Crystal  Case  Functional  Remark  Result
amorphous Al2O3 on amorphous InGa3Zn2O8  O atom (bonded to 2 Al at 1.76 to 1.86 Å and 1 Ga at 1.83 Å; 3.3 Å from the defect's centre; 0.1 Å into the amorphous Al2O3 from the interface) at an O vacancy with added NH (charge 0; 0.6 Å into the amorphous Al2O3 from the interface) in a stack  PBEsol ΔSCF on HSE06 geometries  atoms' shifts narrowly missed their lab check; one small model of the interface; includes a wider rearrangement of the stack  O 1s BE shift (reference: mean peak position inside the amorphous Al2O3, defect absent) 0.15 eV; initial-state term of the O 1s XPS chemical shift, measured from the mean peak position within the amorphous Al2O3 layer of the model without the defect 0.50 eV; screening contribution to the O 1s binding-energy shift with respect to the average inside the a-Al2O3 without the defect -0.35 eV
a-InGaZnO4 cooled at a rate of 3 × 10¹² K/s  O atom (of those within 4 Å) whose 1s level changes most at an O vacancy (charge 0)  r²SCAN ΔSCF  not checked against measurements; a learned potential made the glass; some sites may ionize in a larger cell; some sites include a lasting rearrangement of the glass  ΔE_B(O 1s) relative to the O average in the defect-free film (mean of 31 sites) -0.06 eV; E_b(O 1s, lowest of 31 sites) − E_b(O 1s, defect-free film mean) -0.78 eV; O 1s BE shift vs. the defect-free film's O mean (highest of 31 sites) 0.98 eV; O 1s binding energy shift scatter (1σ, 31 sites) 0.44 eV; relative O 1s binding energy (O mean in the defect-free film set to zero), mean across the 5 sites with 1 In + 2 Ga coordination 0.09 eV